DFT results

When Sr3Ni2O6 (space group I4/mmm) is calculated with DFT (r2SCAN), the K_0 is 124 GPa.
When Sr4IrO6 (space group R-3c) is calculated with DFT (r2SCAN), the calculated E_g is 0.15 eV.